Formula  Space group  Functional  Result
tetragonal Na₃CuBr₄  I4̄2m  r2SCAN+rVV10  electron density-of-states effective mass 0.36 m_e; Nc at 300 K 5.4e+18 per cm³; energy separation between the two lowest conduction bands 1.76 eV; hole effective mass mh* 46 m_e; hole density-of-states effective mass 33 m_e; hole effective density of states (Nv) at 300 K 4.8e+21 per cm³
triclinic C₂₄H₃₂FeN₈O₄  P1̄  r2SCAN+rVV10  compression modulus 20 GPa